DD-PBE0 run on an O vacancy in amorphous InGaZnO4 of low density (5.24 g/cm³), 168-atom sample no. 4, Fermi level at the conduction band minimum, against ½O2 (remark: a learned potential made the glass; not checked against measurements) finished: formation energy of the most favorable site in the +2 charge state = 3.30 eV, formation energy of the most favorable site in the 0 charge state = 2.68 eV